We ran LAK + Landauer transport on the fcc Ir Σ7(321)[-111] symmetric tilt GB with Mo solute (substitutional solute on the Ir site, 3.62 atoms nm⁻²) (remark: the same calculation in r2SCAN missed its lab check on pure metals' clean boundaries; the solute hardly binds there; the solute's site lies off the boundary plane; may not be converged) and found that its specific resistance added to the clean boundary's is 0.186 fΩ m², its specific resistance is 1.00 fΩ m², its mean electron reflection probability is 66.4 % and its Landauer conductance per area is 0.6629 ×10¹⁵ S/m².